Computed values

crystal	case	functional	remark	result
Ga on Si's site near the interface of Si3N4 on the polar faces of GaN	2.6 Å into the amorphous Si3N4 from interface 1, the Ga face, (0001), of GaN against Si3N4, at a site bonded to 4 N	DFT-HSE06	one site in one model; the glass itself may hold the carrier; the defect moves or rebonds away from this site; this method missed its lab check	defect level above the GaN VBM for a change of charge from 0 to -1 with atoms frozen in the initial-state geometry 1.76 eV; lattice relaxation energy following the vertical 0 → -1 transition 0.94 eV; ΔQ (0/-1) 2.1 amu^½ Å
an N vacancy near the interface of SiO2 on GaN(1-100)	3.3 Å into the GaN from interface 1, at a site bonded to 4 Ga	DFT-HSE06	one site in one model; a metastable level; this method missed its lab check	defect level above the GaN VBM for a change of charge from +2 to +1 with atoms frozen in the initial-state geometry 1.57 eV; lattice relaxation energy following the vertical +2 → +1 transition 1.03 eV; defect level above the GaN VBM for a change of charge from +1 to +2 with atoms frozen in the initial-state geometry -0.22 eV; lattice relaxation energy following the vertical +1 → +2 transition 0.76 eV; ΔQ (+2/+1) 3.8 amu^½ Å